{"formula": "a-Ni64Si23W13", "xc": "r2SCAN meta-GGA", "remark": "a learned potential made the glass", "material density [g/cm3]": 9.793, "average number of nearest neighbors per atom": 12.1, "mean bond length ⟨d⟩ [Å]": 2.525, "ΔEf [eV atom⁻¹]": -0.220}